Calculated properties

trigonal NbTaC$_{2}$ (P3m1), substitutional Sc on the Ta site, site fraction 1/9 by revPBE → DOS near E$_{F}$ (about ±0.4 eV) 0.710 states/eV per atom